Computed values

Zn₂CaF₆ (P3̄1m, no. 162) / HSE06 / calculated bandgap 7.25 eV
Ag₂Ca₃Ge₄ (C2/m, no. 12) / r2SCAN / plasma frequency 3.10 eV / root-mean-square Fermi velocity 4.25 ×10⁵ m/s / ρλ 23.3 ×10⁻¹⁶ Ω m² / smallest principal plasma frequency 2.00 eV / Drude plasma energy (maximum over directions) 3.92 eV / ρλ along the most favorable axis 15.4 ×10⁻¹⁶ Ω m²
Mo₂VNb (P4/mmm, no. 123) / r2SCAN / single-crystal elastic constant C11 390 GPa / single-crystal elastic constant C12 149 GPa / single-crystal elastic constant C13 149 GPa / single-crystal elastic constant C33 395 GPa / single-crystal elastic constant C44 43.9 GPa / single-crystal elastic constant C66 47.6 GPa
PuCdRb₂Se₄ (P2/m, no. 10) / r²SCAN+rVV10 / formation energy from the elements -1.34 eV per atom